Calculations on Zn substituting for Al at the (112)[1-10] symmetric tilt grain boundary in θ-CuAl2 (one solute atom per 0.83 nm²) with r2SCAN meta-GGA (remark: not checked against measurements; the fracture surfaces are metastable) yield a change in Griffith work of interfacial separation per solute atom (Rice-Wang, negative if embrittling), solute at the energetically preferred site on either fracture surface of -0.11 eV, a W_sep(segregated) − W_sep(clean), solute at the lowest-energy site on either fracture surface of -0.02 J/m2 and a fracture-surface segregation energy, lowest over the sites of both surfaces, relative to substitutional solute in bulk CuAl₂ (negative = attractive) of -0.44 eV.

With rev-vdW-DF2, we obtain for the band of the skeletal bend at CH bonded to two C and Hf (the lower in wavenumber of 2 such; 2 modes per cell) at the reacting site before the step O-Hf(C5H5)(NMe2)2* → O-HfH(C5H5)(NMe2)* + MeN=CH2 (earlier: HfCp(NMe2)3 binds at O-H and loses NMe2 as HNMe2) on α-cristobalite SiO2(101) with 4.9 single silanols per nm² (1.6 nm² cell) (remark: such values missed their lab check in r2SCAN+rVV10) an intensity-weighted band centre (harmonic) of 608 1/cm.

Calculations on the etch step (*Si)GeCl3 → *SiCl + GeCl2(g) (GeCl2 leaving) on Si(111) with a monolayer of H (one on each outermost Si atom) (1.15 nm² cell) with HSE06-D3(BJ)//r2SCAN+rVV10 with a CCSD(T) cluster correction (remark: not checked against measurements) yield a reaction energy (to the adsorbed products, before desorption) of 0.44 eV.

With B2GP-PLYP-D3(BJ)//ωB97X-D3(BJ), we obtain for IrCl₂⁻ formation from gaseous IrCl₂(NH₂) by electron-induced dipolar dissociation with loss of NH₂⁺ (remark: not checked against measurements) a 0 K thermochemical limit for the reaction of 10.88 eV.

Calculations on the O atom (of those within 4 Å) whose 1s level changes most at an O vacancy holding one H (charge -1; with two electrons trapped on metals) in amorphous InGaZnO4 of low density (5.24 g/cm³) with r2SCAN ΔSCF (remark: not checked against measurements; a learned potential made the glass; without the cell's charged background, about 0.2 eV higher per unit of positive charge; some sites may ionize in a larger cell; some sites include a lasting rearrangement of the glass; most sites are probably less stable than at charge +1) yield an O 1s BE shift vs. the defect-free film's O mean (average of the 4 sites with 1 In, 1 Ga, and 1 Zn nearest neighbors) of -0.35 eV.

Calculations on Cl in place of one Si atom 4.5 Å below the Si-terminated hexagonal MoSi2(10-11) surface with rev-vdW-DF2 (remark: this method missed its lab check on pure metals) yield an E_sub (Cl from HCl(g) − ½H₂(g), Si to Si(s)) of 4.02 eV.

With rev-vdW-DF2//r2SCAN+rVV10, we obtain for the reaction O-H* + Hf(NMe2)4 → O-Hf(NMe2)3* + HNMe2 (first ligand exchange) on hydroxylated m-HfO₂(001) with 7.6 bridging OH groups per nm² (1.06 nm² cell) (remark: r2SCAN+rVV10 missed its lab check on barriers; a barrierless path may exist; a lower path may exist; crowded by its periodic images) a forward reaction barrier from the adsorbed state of 0.02 eV, an E_TS relative to separated reactants of -1.72 eV and a ΔE‡_rev (adsorbed products) of 0.35 eV.

With HSE06 hybrid DFT, we obtain for amorphous Sn-Zn oxide (Sn:Zn = 2:1) (remark: a learned potential made the glass; not checked against measurements) a Sn contribution to the valence band maximum of 2 %, a Zn contribution to the valence band maximum of 9 % and an O contribution to the valence band maximum of 89 %.

With transition-state theory on rev-vdW-DF2//r2SCAN+rVV10, we obtain for butanethiol adsorbed on clean Mo(110) surface (1.12 nm² cell, gas at 10 Pa) (remark: this method missed its lab check on desorption) a log10 of the equilibrium site occupancy (fraction of sites) by the intact molecule at 250 °C, neglecting reactions of 0.0.

Calculations on a C atom (in C2H6Ga; bonded to 3 H and Ga; one of 2 alike) of reacted GaMe3 (split into C2H6Ga (on Ge) and CH3 (on Ge)) on bare (100)-oriented germanium surface with asymmetric dimers in a primitive (2×2) pattern (coverage 0.78 per nm²) with PBEsol ΔSCF on r2SCAN+rVV10 geometries (remark: not checked against measurements; other products may be lower) yield a C 1s core-level shift (CLS) referenced to C with 3 H and one Ga as bonded neighbors in the free TMGa molecule of -1.00 eV.

With optB88-vdW//rev-vdW-DF2, we obtain for the reaction Ru(dmpd)* → Ru(CH3C(CH)CHC(CH2)CH3)* + H* on Ru(10-15) (dmpd: 2,4-dimethylpentadienyl) (remark: this method puts whole depositions too far uphill) a reaction energy with each species adsorbed separately of -0.36 eV.

With ωB97M-V/C-PCM//B3LYP-D4, we obtain for the Si–N bond-breaking reaction between OH⁻ and a cluster mimicking silicon nitride (Si(NH₂)(OH)₂-NH₂) under aqueous conditions (3 further explicit waters, etchant at 1 mol/L, associative path) (remark: this method missed its lab check) a Gibbs free energy of the reactant complex relative to the separated reactants at 25 °C of 4.3 kJ/mol, a Gibbs free energy of the first transition state (Si-O bond formation and H transfer) relative to the separated reactants at 25 °C of 48.7 kJ/mol, a ΔG(INT1, adduct) at 25 °C relative to separated reactants of 27.1 kJ/mol, a Gibbs free energy of the second transition state (H transfer) relative to the separated reactants at 25 °C of 37.4 kJ/mol, a Gibbs free energy of the second intermediate (adduct) relative to the separated reactants at 25 °C of 11.8 kJ/mol and a G_rel of the 3rd TS (H transfer, T = 25 °C, zero at separated reactants) of 25.8 kJ/mol.

Calculations on Ge-site-doped SiGe (F-43m) with 8.7×10²⁰ Al atoms per cm³ (3.7% of that sublattice) (ordered alloy, periodic array of neutral dopants, at the undoped r2SCAN lattice, no spin-orbit coupling) with HSE06 on r2SCAN geometries (remark: this method missed its lab check) yield an optical m* (undoped host, RBA, same hole density p) of 0.329 m0 and an unscreened plasma energy of the undoped host in the rigid-band approximation at the same hole concentration of 1.91 eV.

Calculations on the separation of the isolated, weakly bound cluster anion SiCl₂(PH₃)⁻ into SiCl(PH₃) and Cl⁻ with ωB97M-V//ωB97X-D3(BJ) (remark: not checked against measurements) yield a ΔE of dissociation at 0 K of 1.64 eV.

With r2SCAN+rVV10//rev-vdW-DF2, we obtain for the reaction WCl5* → WCl4* + Cl* on Si-terminated tetragonal WSi2(112) precovered with 14.5 Si per nm² (1.24 nm² cell) (remark: this method puts whole depositions too far uphill; the surface itself rearranges; an adsorbed state may be short-lived; the search may have missed a lower arrangement of the layer) a reaction energy with each species adsorbed separately of -0.74 eV.

Calculations on a free-standing (011) film of 4 cation layers cut from polar orthorhombic (Pca21) Hf0.5Zr0.5O2 (polar axis c, Hf and Zr in alternate planes, with 1 × (OH⁻ added on the positive face and H⁺ added on the negative face) per 37 Å² cell) with r2SCAN+rVV10 (remark: the same calculation in HSE06 missed its lab check; sensitive to the arrangement of H; the k-mesh can miss a band edge) yield an ionisation energy from the bulk band edge (polarisation's positive face) of 7.28 eV and a bulk-referenced ionization potential of the negatively polarized surface of 6.15 eV.

With TASK, we obtain for near-interface oxygen vacancy in a-Al₂O₃/a-SiO₂ (3.1 Å into the amorphous SiO2 from interface 1, at a site bonded to 2 Si) (remark: one site in one model; a metastable level in HSE06; includes a wider rearrangement of the stack; the same calculation in HSE06 missed its lab check) a Fermi level above the amorphous Al₂O₃ VBM at which charge states +2 and +1 have equal formation energy of 1.99 eV and a Fermi level above the amorphous Al₂O₃ VBM at which charge states +1 and 0 have equal formation energy of 0.59 eV.

With r2SCAN-D4/SMD//B3LYP-D4, we obtain for the aqueous cleavage of the Zn-O bond of Zn(OH)(H2O)2-OZn(OH)(H2O)2 (a cluster model of an oxide of In, Ga, Zn or Sn, such as IGZO or ITO) by HF with H3O⁺ (3 further explicit waters, etchant at 1 mol/L, its parts already together, a path on which the metal first binds the new group) (remark: this method missed its lab check; includes the metal's uptake of water; the metal may hold too few waters; forms with a further bridge, which can be much lower, were left out) a Gibbs free energy of the reactant complex relative to the separated reactants at 25 °C of -94.4 kJ/mol, a Gibbs energy of activation Δ‡G for TS1 measured from the isolated reactants (formation of the Zn-F bond, 25 °C) of -86.7 kJ/mol, a G_rel of the intermediate after coordination of a new non-water ligand to the metal and before bond cleavage (25 °C, reference: separated reactants) of -94.1 kJ/mol, a ΔG_TS2 relative to the free reactants (Zn-O breaking, T = 25 °C) of -68.8 kJ/mol and a ΔG of the product complex vs. separated reactants (25 °C) of -85.7 kJ/mol.

With RPBE//rev-vdW-DF2, we obtain for the reaction TiF* + H* → Ti* + HF* on Si-terminated C54-TiSi2(111) (remark: the saddle is only one stage's, and another may be higher; DFT didn't follow the whole path; the saddle is mainly another motion than the bond's breaking; the top lies below the separated reactants or products) an activation energy E_a (reference: reactants adsorbed separately) of 2.05 eV.

With PBEsol + Boltzmann transport with a constant relaxation time, we obtain for Zr₅Sn₃N in #193 (r2SCAN structure) (remark: the same calculation in r2SCAN missed its lab check on Hall coefficients for a constant mean free path) an ordinary R_H (B ∥ a, B → 0, 295 K) of 1.30 ×10⁻¹⁰ m³/C, a low-field ordinary R_H (295 K, H ∥ c) of 0.165 ×10⁻¹⁰ m³/C and a directional mean of the ordinary Hall coefficient for ω_cτ ≪ 1 at 295 K (R_H < 0 for electrons) of 0.925 ×10⁻¹⁰ m³/C.

With ωB97X-D3(BJ), we obtain for gaseous Co(CO)(NO)(OH2)⁺ (doublet, cation of: aqua(carbonyl)(nitrosyl)cobalt) a ZPE correction of 1.075 eV, a smallest harmonic wavenumber of 49 1/cm and an ω_max (harmonic) of 3900 1/cm.

With ωB97X-D3(BJ), we obtain for gaseous Me2SO (name: dimethyl sulfoxide) a d(C-H) of 1.091 Å, a d(C-S) of 1.798 Å and a S–O separation of 1.484 Å.

With r2SCAN+rVV10, we obtain for an W adatom on suspended graphene with a V_4 vacancy (a C atom plus its three nearest neighbours) (where it lands, in a periodic sheet of 68 atoms) a work function of the atom-bearing side of 4.79 eV.

Calculations on the gas-phase dissociation InMe2(NCO) → InMe(NCO) + CH3 with CCSD(T)//ωB97X-D3(BJ) (remark: not checked against measurements) yield a bond dissociation energy at 0 K of 2.69 eV.